Calculated properties

| crystal | symmetry | method | calculated band gap [eV] |
|---|---|---|---|
| rhombohedral NaScS2 | No. 166 | DFT (LDA) | 1.42 |